Simulation summary

When ordered Sr0.5Ca0.5O in R-3m (1/1 SL) is calculated with MVS, the hole mass (harmonic mean over directions) is 0.904 m_e.
We ran HSE on SrCaGe2O6 in P4/mmm (1 + 1 superlattice) (remark: doubtful) and found that its hole mass (harmonic mean over directions) is 0.915 m_e.
We ran r²SCAN on In2Se2TeS in Cm (1 + 1 superlattice) (remark: doubtful) and found that its hole mass (harmonic mean over directions) is 0.385 m_e.
When AgAuAl2S4 in P3m1 (3 + 3 superlattice) is calculated with GGA-PBEsol (remark: doubtful), the hole mass (harmonic mean over directions) is 0.998 m_e.
We ran r²SCAN on TiSnS4 in I-4 (1/1 SL) and found that its hole mass (harmonic mean over directions) is 0.942 m_e.
When CaMgPb2P4 in I-4 (1 + 1 superlattice) is calculated with r²SCAN, the hole mass (harmonic mean over directions) is 0.335 m_e.
We ran GGA-PBEsol on RbAlAsH in R3m (remark: doubtful) and found that its hole mass (harmonic mean over directions) is 0.523 m_e.
We ran HSE on Cd4MgHgSe4Te2 in Pmm2 (1/1 SL) and found that its hole mass (harmonic mean over directions) is 0.315 m_e.
When Mg2Cd4S4TeSe in Cm is calculated with r²SCAN, the hole mass (harmonic mean over directions) is 0.447 m_e.
When ZnSe in P42/mnm is calculated with HSE, the hole mass (harmonic mean over directions) is 0.373 m_e. Experimentally, ZnSe (F-43m) has a hole mass of 0.6 m_e (density-of-states).
We ran SOGGA on Cs2AuCuSe2 in C2/m (remark: doubtful) and found that its hole mass (harmonic mean over directions) is 0.443 m_e.
We ran DFT-LDA on KRbCu2C4 in P4/mmm (1/1 SL) and found that its hole mass (harmonic mean over directions) is 1.091 m_e.